Calculated properties

r²SCAN+rVV10 gives GaS3Sc (0001) (No. 159) (remark: may be polar) a surface energy per unit area of 0.23 J/m2. r²SCAN, against HSE06's band edges predicts that interstitial chlorine in magnesium metagermanate ilmenite has a donor level below the CBM of 2.38 eV, an acceptor ionization energy of 3.56 eV and a depth of the deepest CTL from the closest band edge of 2.38 eV. DFT-HSE06 predicts that Al2Li2N2O2Sr (No. 84) has a theoretical Eg of 4.80 eV. DFT-r2SCAN predicts that K6O9S2 (331) (No. 225) (remark: perhaps lowered by a distortion) has a surface energy per unit area of 0.24 J/m2.